Simulation summary

The (001) surface of Tc3Fe13 (space group Amm2) was studied in r2SCAN, where its surface formation energy equals 2.67 J m⁻².